Computed values

formula & symmetry & case & method & remark & result \\
\hline
orthorhombic MnCoNi$_2$ & Pmmm & +0.5% [001] uniaxial strain & PBEsol & - & lattice constant a 2.463 Å; lattice constant b 3.495 Å; lattice constant c 4.965 Å; density 8.986 g/cm³; mean distance to the nearest neighbour 2.445 Å; shortest distance from Co to its first shell of neighbours 2.458 Å \\
L10 MnNi & P4/mmm & external pressure of 3 GPa & PBE & doubtful: the run may have ended in a false, metastable or unconverged electronic or spin state & change in volume -2.002 % \\
Ge2BiIn3Se8 & C222 & - & LAK & doubtful: it includes the strain energy of another functional's geometry & energy of formation -0.29 eV/atom \\
tetragonal EuZn$_2$Sn$_2$ & P4/nmm & - & PBE+U & - & largest spin moment on one atom 6.750 μB \\